[r2SCAN+rVV10] ZrCp(NMe2)3 adsorbed on Si(111), with one Cl on each top Si atom, intact molecule, surface coverage 0.87 nm^-2 (remark: the gap nearly closes, so it's sensitive to the cell and method): shortest nonbonded distance from adsorbate H to surface Cl = 2.82 Å, largest change in Zr-C bond length on adsorption = -0.071 Å, largest change in Zr-N bond length on adsorption = 0.014 Å, largest change in C-N bond length on adsorption = 0.010 Å